Computed values

Crystal & Symmetry & Case & Method & Remark & Result \\
\hline
rhombohedral Ag4Cu & R-3m, No. 166 & (10-11) surface plane, film 9.8 angstroms in thickness & DFT (LDA) & - & density of states within about 0.2 eV of the Fermi level 0.261 states/eV per atom \\
ZrTaC & - & slab cut parallel to the (110) plane, ≈9-Å-thick layer, indices in the ordered crystal's lattice basis & DFT-PBEsol & - & density of states within about 0.2 eV of the Fermi level 0.741 states/eV per atom \\
LaAg2Zn & R-3m & (11-20) surface, 9.1 Å film & HSE12+SOC & - & density of states within about 0.2 eV of the Fermi level 0.572 states/eV per atom \\
cubic V4AgTe8 & F-43m, No. 216 & (001) surface plane, film 16.3 angstroms in thickness & DFT-PBEsol & - & density of states within about 0.2 eV of the Fermi level 0.544 states/eV per atom; spin polarisation near the Fermi level 30.24 %; largest spin moment on one atom 1.663 μB \\
TaPt8 & I4/mmm & (110) surface, 17.7 Å film & hybrid DFT (HSE06) & - & density of states within about 0.2 eV of the Fermi level 0.708 states/eV per atom \\
FeCo3Ni8 & P-31m & (10-10) surface, 11.0 Å film & DFT (LDA) & - & density of states within about 0.2 eV of the Fermi level 1.259 states/eV per atom; spin polarisation near the Fermi level -76.03 %; largest spin moment on one atom 2.619 μB \\
hexagonal Ag5Al & P-62m, No. 189 & (10-10) surface plane, film 8.6 angstroms in thickness & DFT (r2SCAN) & doubtful & density of states within about 0.2 eV of the Fermi level 0.367 states/eV per atom \\
orthorhombic Nb5Ru6Pd & Immm, No. 71 & (001) surface plane, film 12.7 angstroms in thickness & DFT-PBEsol & - & density of states within about 0.2 eV of the Fermi level 0.766 states/eV per atom \\
MgLaPd2Ge2 & - & slab cut parallel to the (10-10) plane, ≈8-Å-thick layer, indices in the ordered crystal's lattice basis & DFT (LDA) & - & density of states within about 0.2 eV of the Fermi level 0.616 states/eV per atom \\
monoclinic Ag3Sn4 & C2/m, No. 12 & - & HSE12s & - & density of states within about 0.2 eV of the Fermi level 0.340 states/eV per atom \\
MoIrAl & - & slab cut parallel to the (001) plane, thickness ≈ 11 Å, indexed as {10-10} in the underlying hexagonal cell & HISS & - & density of states within about 0.2 eV of the Fermi level 0.351 states/eV per atom \\
tetragonal CoPtNi2Al4 & P4mm, No. 99 & (110) surface plane, film 8.1 angstroms in thickness & DFT (r2SCAN) & - & density of states within about 0.2 eV of the Fermi level 0.359 states/eV per atom; spin polarisation near the Fermi level -8.18 %; largest spin moment on one atom 1.301 μB \\
orthorhombic HfCoAl2 & Cmcm, No. 63 & - & hybrid DFT (HSE06) & - & density of states within about 0.2 eV of the Fermi level 0.353 states/eV per atom \\
tetragonal ZrNi2Si2 & I4/mmm, No. 139 & (100) surface plane, film 5.6 angstroms in thickness & DFT-PBEsol & - & density of states within about 0.2 eV of the Fermi level 0.815 states/eV per atom \\
tetragonal CoPt2 & I41/amd, No. 141 & (001) surface plane, film 22.9 angstroms in thickness & hybrid DFT (HSE06) & - & density of states within about 0.2 eV of the Fermi level 0.424 states/eV per atom; spin polarisation near the Fermi level -12.28 %; largest spin moment on one atom 2.678 μB \\
hexagonal Ag3In & P63/mmc, No. 194 & (10-10) surface plane, film 10.2 angstroms in thickness & SCAN+rVV10 & doubtful & density of states within about 0.2 eV of the Fermi level 0.297 states/eV per atom \\
orthorhombic Au2In & Cmc21, No. 36 & (100) surface plane, film 8.8 angstroms in thickness & hybrid DFT (HSE06) & doubtful: the cells may differ in a second way, such as a distortion that only some of them made, so their differences needn't come from the stated change & density of states within about 0.2 eV of the Fermi level 0.341 states/eV per atom \\
monoclinic PdCo3SiGe3 & Cm, No. 8 & (010) surface plane, film 8.9 angstroms in thickness & HSE12s & - & density of states within about 0.2 eV of the Fermi level 0.229 states/eV per atom \\
tetragonal TiCu8 & I4/mmm, No. 139 & (110) surface plane, film 10.9 angstroms in thickness & HSEsol & - & density of states within about 0.2 eV of the Fermi level 0.506 states/eV per atom \\
tetragonal VHfTaC3 & I4mm, No. 107 & (110) surface plane, film 8.8 angstroms in thickness & HSE03 & - & density of states within about 0.2 eV of the Fermi level 0.321 states/eV per atom \\
tetragonal Ca2Rh & I4/mcm, No. 140 & (101) surface plane, film 6.9 angstroms in thickness & r2SCAN+SOC & - & density of states within about 0.2 eV of the Fermi level 0.833 states/eV per atom \\
orthorhombic Ca2Ni2Zn & Immm, No. 71 & (100) surface plane, film 6.1 angstroms in thickness & rev-vdW-DF2 & doubtful & density of states within about 0.2 eV of the Fermi level 0.565 states/eV per atom \\
PdNiSn & - & (010) film, about 9 Å thick (on the ordered crystal's own axes), with Ag for the outermost Pd & vdW-DF-cx & - & density of states within about 0.2 eV of the Fermi level 0.438 states/eV per atom \\
Sr2MgZn & - & (110) film, about 14 Å thick (on the ordered crystal's own axes), with Ag for the outermost Zn & hybrid DFT (HSE06) & - & density of states within about 0.2 eV of the Fermi level 0.715 states/eV per atom \\
Au4Si & - & slab cut parallel to the (110) plane, ≈8 Å thick, Au → Cd substitution at the outermost Au sites & MS-PBEl & - & density of states within about 0.2 eV of the Fermi level 0.392 states/eV per atom \\
hexagonal MgScPt & P-62m, No. 189 & (10-10) surface plane, film 6.1 angstroms in thickness & DFT (r2SCAN) & - & density of states within about 0.2 eV of the Fermi level 0.764 states/eV per atom \\
MgZr2Ti & P4/mmm & (110) surface, 4.3 Å film & DFT-PBEsol & doubtful & density of states within about 0.2 eV of the Fermi level 1.259 states/eV per atom \\
VRuGa & I4mm & (100) surface, 10.5 Å film & hybrid DFT (HSE06) & - & density of states within about 0.2 eV of the Fermi level 0.388 states/eV per atom \\
Cr3Pd7 & C2/m & (110) surface, 14.9 Å film & DFT (r2SCAN) & not the ground state & density of states within about 0.2 eV of the Fermi level 0.989 states/eV per atom; spin polarisation near the Fermi level 67.29 %; largest spin moment on one atom 3.751 μB \\
ZrTiAg & I4mm & - & v2-sregTM & - & density of states within about 0.2 eV of the Fermi level 0.664 states/eV per atom; mean Fermi velocity 3.367 10⁵ m/s \\
TaPd3 & - & slab cut parallel to the (10-10) plane, ~14 Å thick ({10-10} of the parent hexagonal lattice), outermost Pd replaced by Ni & WC & - & density of states within about 0.2 eV of the Fermi level 0.585 states/eV per atom \\
rhombohedral Ag3Cu2Al3 & R3m, No. 160 & (11-20) surface plane, film 4.2 angstroms in thickness & BEEF-vdW & doubtful & density of states within about 0.2 eV of the Fermi level 0.389 states/eV per atom \\